| crystal | theory | remark | inter-sample standard deviation of the +2/0 thermodynamic charge transition level, between the lowest-energy sites of each charge state [eV] |
|---|---|---|---|
| V_O defect in amorphous InGaZnO4 generated with a cooling rate of 270 K/ps | DD-PBE0 | a learned potential made the glass; not checked against measurements | 0.22 |